Computed values

- GeSi3 [P3m1], neutral Si vacancy (site 6 of 12), 48-atom cell: PBE largest atomic spin magnetic moment 0.004 μ_B
- SnCd2Se3 [P-3m1], neutral Cd vacancy, 24-atom supercell: PBE average outward breathing displacement of the defect's nearest neighbours 0.125 Å, largest displacement of a host atom 0.175 Å
- CdCu2O4 [I41/amd], neutral Cu vacancy, 28-atom supercell: LDA average outward breathing displacement of the defect's nearest neighbours 0.340 Å, largest displacement of a host atom 0.628 Å
- AlSc2N3(110) surface [I4/mmm], 6.6 Å thick film: r2SCANh VBM depth below vacuum 4.12 eV